1. orthorhombic BaNb2MoO6 (space group Cmcm): r2SCAN meta-GGA ΔHf -2.76 eV atom⁻¹
2. rhombohedral CdIn4P4S (space group R3m): HSE06+D3 ΔHf -0.37 eV atom⁻¹
3. monoclinic VMoAl3Si (space group Pc): r2SCAN meta-GGA ΔHf -0.31 eV atom⁻¹
4. monoclinic K8Zn4Ge4O15(O2) (space group P2_1): r2SCAN meta-GGA ΔHf -1.80 eV atom⁻¹
5. TiNb3S6 (space group P6322): r2SCAN+rVV10 ΔHf -1.49 eV atom⁻¹
6. 2H-niobium diselenide: r2SCAN+rVV10 ΔHf -1.01 eV atom⁻¹
7. monoclinic CsSc4Se6 (space group P2/m): r2SCAN meta-GGA ΔHf -1.92 eV atom⁻¹
8. rhombohedral palladium(II) selenide (PdSe) (space group R3m): r2SCAN meta-GGA ΔHf -0.32 eV atom⁻¹
9. monoclinic SnIrTe (space group P2_1/c): r2SCAN+rVV10 ΔHf -0.41 eV atom⁻¹
10. orthorhombic W4BeB4 (space group Cmcm): r2SCAN meta-GGA ΔHf -0.32 eV atom⁻¹
11. orthorhombic Cs2NiPt3Ge4 (space group C222): r2SCAN meta-GGA ΔHf -0.42 eV atom⁻¹
12. tetragonal CsAg5Se3 (space group P4_2/mnm): HSE06 hybrid DFT ΔHf -0.42 eV atom⁻¹